Q: What does DFT-r2SCAN give for osbornite (TiN)?
A: The r2SCAN electron-phonon resistivity at 300 K in the lowest-resistivity direction, including any SOC correction is 16.48 micro-ohm cm.

Task: estimate the DFT-r2SCAN result for Al3CuSc3Ge2 (P-62m, No. 189).
Answer: r2SCAN electron-phonon resistivity at 300 K in the lowest-resistivity direction, including any SOC correction 27.79 micro-ohm cm

Task: estimate the DFT-r2SCAN result for Mo2Zr2C3 (R-3m, No. 166) (spin-orbit: if heavy).
Answer: r2SCAN electron-phonon resistivity at 300 K in the lowest-resistivity direction, including any SOC correction 30.47 micro-ohm cm, resistivity anisotropy ρ_max/ρ_min (r2SCAN, with any spin-orbit correction) 1.06, phonon contribution to the resistivity at 77 K from Ziman's formula with the r2SCAN functional and any spin-orbit coupling (SOC) correction 3.63 micro-ohm cm, phonon-limited TCR at 300 K (r2SCAN, including any SOC correction) 0.425 % per K, Drude relaxation time at 300 K (r2SCAN, with any spin-orbit correction) 6.4 fs and plasma frequency (r2SCAN, with any SOC correction) 4.98 eV

Q: What does DFT-r2SCAN give for Ba2CuZn (P63/mmc)?
A: The r2SCAN electron-phonon resistivity at 300 K in the lowest-resistivity direction, including any SOC correction is 44.11 micro-ohm cm.